Simulation summary

MACE-MPA-0 (machine-learned potential) run on Au1 Ni1 Pd2 Si4 (space group Pm) finished: volume = 14.6 Å³ per atom